{"compound": "Ni3C", "space_group": "R-3c", "system": "F substituting for C, 1 in 8", "method": "r2SCAN+rVV10", "ΔE_sub [eV]": 0.45}